Computed values

BEEF-vdW on rescaled rev-vdW-DF2 geometries predicts that subsurface interstitial H under the Mo(111) surface (the most weakly bound atom of an adsorbed layer of 9.7 H atoms/nm² (5 per cell), with the others left on the surface, most stable site 2.15 to 4.3 Å deep) (remark: the same calculation in rev-vdW-DF2 missed its lab check on pure metals) has a ΔE vs. H(ads) of 0.95 eV.
RPBE on rescaled rev-vdW-DF2 geometries predicts that subsurface interstitial H under the Pt(111) surface (the most weakly bound atom of an adsorbed layer of 10.6 H atoms/nm² (5 per cell), with the others left on the surface, most stable site up to 2.15 Å deep) (remark: the same calculation in rev-vdW-DF2 missed its lab check on pure metals) has a ΔE vs. H(ads) of 0.66 eV.
rev-vdW-DF2 gives interstitial hydrogen just below the aluminum-terminated (110) surface of Al3Ti (least tightly bound of 7 adsorbed H per cell (10.0 per nm²), incorporated at its most favorable site up to 2.15 Å into the slab, with the others kept on the surface) (remark: this method missed its lab check on pure metals) a ΔE vs. H(ads) of 0.31 eV.
RPBE on rescaled rev-vdW-DF2 geometries gives a subsurface H interstitial at the Ru(10-15) stepped surface (least tightly bound of 10 adsorbed H per cell (9.9 per nm²), incorporated at its most favorable site up to 2.15 Å into the slab, with the others kept on the surface) (remark: the same calculation in rev-vdW-DF2 missed its lab check on pure metals) a ΔE vs. H(ads) of 0.73 eV.
BEEF-vdW on rescaled rev-vdW-DF2 geometries predicts that subsurface interstitial H under the ferromagnetic Co(0001) surface (least tightly bound of 5 adsorbed H per cell (10.5 per nm²), incorporated at its most favorable site up to 2.15 Å into the slab, with the others kept on the surface) (remark: the same calculation in rev-vdW-DF2 missed its lab check on pure metals) has a ΔE vs. H(ads) of 0.59 eV.